| Crystal | Space group | Case | Method | Remark | Activation energy of diffusion at a fixed vacancy concentration [eV] |
|---|---|---|---|---|---|
| TaB2 | P6/mmm | Ge diffusing by the vacancy mechanism, on Ta's site, paired with a vacancy of Ta | optB86b-vdW on r²SCAN geometries | the same calculation in r2SCAN missed its lab check | 4.50 |